| Formula | Case | Method | Remark | Result |
|---|---|---|---|---|
| transition state of the gas-phase ligand exchange Rh(Me-amd)(CO)2 + AlCl3 → RhCl(CO)2 + Al(Me-amd)Cl2 | singlet path, step 2 of 2; Me-amd: N,N'-dimethylacetamidinate | ωB97X-D3(BJ) | - | rhodium–nitrogen distance for the bond that the reaction cleaves 2.17 angstrom; bond order (Mayer) of the Rh–N bond broken on going from reactants to products 0.26; aluminum–chlorine distance for the bond that the reaction cleaves 2.89 angstrom; bond order (Mayer) of the Al–Cl bond broken on going from reactants to products 0.22; Rh–Cl distance (bond formed in the reaction) 2.34 angstrom; Mayer bond order of the new Rh–Cl bond made by the reaction 0.63 |
| homogeneous gas-phase protolytic reaction between Rh(NH2)2F4 and NH3 producing Rh(NH2)3F3 and HF | - | ωB97X-D3(BJ) | spin-contaminated | new Rh–N bond length in the first product 1.98 angstrom; Mayer bond order of the new Rh-N bond in the first product 0.63; partial atomic charge (Hirshfeld) on Rh in product 1 0.63 e |